DFT results

Calculations on chalcopyrite CuAlS2 with a fit to the RPA's screening (on r2SCAN's bands) yield an inverse screening radius of 1.29 Å⁻¹.
Calculations on CsSc22C17 (P-1) with DFT-r2SCAN yield an average volume per atom of 15.7 Å³ per atom.
With r2SCAN+U, we obtain for NbV2O6 (Pc) a net spin moment of 0.33 μB/atom.
With DFT-r2SCAN, we obtain for Pd6Sn5 (C2/c) a theoretical density of 9.56 g/cm3, a signed distance to the hull of all other phases (positive above) of 26 meV per atom, a cohesive energy of the solid of 4.20 eV per atom and a total DOS at the Fermi energy of 0.48 per eV per atom.
Calculations on SrYSi2Te6 (R3) with r2SCAN+rVV10 yield a net spin moment of 0.00 μB/atom.
With r2SCAN+rVV10, we obtain for CuHgZnAlTe4 (I-4) a modulus of elasticity of 59 GPa.
With r2SCAN+rVV10, we obtain for NaBiS2 (C2/c) an average volume per atom of 23.2 Å³ per atom.
Calculations on the (001) face of D022 TaPd3 (I4/mmm) with DFT-r2SCAN yield a surface energy σ of 2.14 J/m².
With r2SCAN+rVV10, we obtain for LiMg6InTe8 (Imm2) a net spin moment of 0.00 μB/atom.
Calculations on an oxygen interstitial (O_i) in CaCo3As8O16 (P-4b2) with r2SCAN+U yield a binding energy of a single interstitial O atom of 1.15 eV, a relaxation volume of one O interstitial of 2.4 Å3, a change in total magnetic moment of the cell on adding one O atom of 0.00 μ_B and an abs(ΔV) for one added O atom of 2.4 Å3.
Calculations on the (110) surface of Sc2RuAl (Fm-3m) with DFT-r2SCAN yield a surface energy σ of 1.58 J/m².
Calculations on a neutral Pd vacancy in Pd5Tl3 (Pmma) (Pd-rich) with DFT-r2SCAN yield an E_form of 0.25 eV.